Crystal	Symmetry	Case	Functional	Remark	Result
amorphous 1:1:2 indium-gallium-zinc oxide	-	O atom (bonded to 2 Ga and 1 Zn; 3.12 Å from the defect) at an O vacancy (charge 0; the missing O was bonded to 1 In, 1 Ga and 1 Zn; nearest metals Ga at 1.4 Å, In at 1.8 Å, Zn at 2.4 Å, Zn at 3.2 Å and Zn at 3.3 Å)	r2SCAN	such values missed their lab check; a learned potential made the glass	quadrupole coupling C_Q of ¹⁷O 4.63 MHz; field-gradient asymmetry η 0.68
wurtzite Al0.75Sc0.25N with La on 8.33% of the cation sites	-	(0001) film at -2% biaxial strain, one quasi-random Al32Sc12La4N48 cell, uniform polarization reversal through the layered hexagonal structure	HSE06 on r2SCAN+rVV10 geometries	-	calculated band gap (at the transition state) 2.7 eV
removal of OH from gaseous SiCl(OH)3 to leave SiCl(OH)2	-	-	r2SCAN-D4//ωB97X-D3(BJ)	not checked against measurements	bond dissociation energy at 0 K 5.50 eV
Dy-doped monoclinic ZrO2 (P21/c) with Dy on 6.25% of cation sites and charge-compensating vacancies on 1.56% of O sites	-	zero pressure, one Zr30Dy2O63 SQS	LDA	not checked against measurements	shortest edge of the pseudocubic cell 5.122 Å; middle edge of the pseudocubic cell 5.184 Å; longest edge of the pseudocubic cell 5.270 Å
gas-phase dissociative ionization e⁻ + SiCl3(Me-amd) → SiCl3⁺ + Me-amd + 2 e⁻	-	Me-amd: N,N'-dimethylacetamidinato	PBE0-D3(BJ)//ωB97X-D3(BJ)	not checked against measurements	thermochemical threshold energy at 0 K 12.15 eV
amorphous SiOC (9 at.% C, no H, modeled as Si42C10O64)	-	one Xe atom, deepest energy well in a single cell, centered 3.43 Å from the closest atom of the undisturbed matrix, with a closest contact of 3.47 Å between Xe and O	r2SCAN+rVV10	not checked against measurements; the glass is a bond-switching model	solution energy (from the free gas, negative if bound) -0.39 eV; zero-point correction to the solution energy 0.01 eV
amorphous 5:1:6 indium-gallium-zinc oxide	-	In atom (bonded to 4 O; to 5 O without the defect; 2.54 Å from the defect) at an O vacancy holding one H (charge +1; as H on metal; the missing O was bonded to 2 In and 2 Zn; nearest metals Zn at 2.0 Å, In at 2.3 Å, Zn at 2.4 Å, In at 2.5 Å and Zn at 2.9 Å)	r2SCAN	such values missed their lab check, which had only other elements; a learned potential made the glass	quadrupole coupling C_Q of ¹¹⁵In 353 MHz; field-gradient asymmetry η 0.29
alpha-quartz silicon dioxide	P3221, trigonal	Al on the Si site (AlSi), charge 0, spin 1/2, about C1 symmetry, nucleus: Si with 4 O at 1.60 to 1.62 Å, 3.56 Å from the atom with the most spin	r2SCAN on HSE06 geometries	HSE06, which gave the structure, may spread the hole too far; the isotropic part lacks core polarization	isotropic ²⁹Si hyperfine coupling a 3.25 MHz; axial ²⁹Si hyperfine coupling b (A∥ = a + 2b) -0.34 MHz